{"formula": "orthorhombic Si2CN4", "sg": "#41", "case": "As interstitial (As_i)", "xc": "r2SCAN meta-GGA", "distance from the As atom to its nearest neighbour, C (charge -3) [Å]": 1.99}